Simulation summary

With LAK on r2SCAN geometries, we obtain for an O atom (bonded to 2 In and 1 Zn at 1.82 to 2.12 Å) in low-density non-crystalline InGaZnO4 (mass density 4.75 g/cm³) (defect-free, quenched sample 7) (remark: such values missed their lab check; a learned potential made the glass; the sign means little, as η is near 1) a quadrupole coupling C_Q of ¹⁷O of -2.63 MHz.